Computed values

An ordered alloy with magnesium at a site fraction x = 1/16 on the silicon sublattice of Si (space group Fd3̄m, no. 227) (F4̄3m Si₁₅Mg cell, zero net charge, (111)[112̄] shear deformation with all other strains free to relax) was studied in RPBE, where its shear component of the Cauchy stress at an imposed shear strain of 1.4% equals 0.39 GPa, its shear component of the Cauchy stress at an imposed shear strain of 3.5% equals 0.99 GPa, its shear component of the Cauchy stress at an imposed shear strain of 7% equals 2.02 GPa, its shear component of the Cauchy stress at an imposed shear strain of 10.5% equals 2.96 GPa, its shear component of the Cauchy stress at an imposed shear strain of 14% equals 3.78 GPa and its shear component of the Cauchy stress at an imposed shear strain of 17.5% equals 4.29 GPa.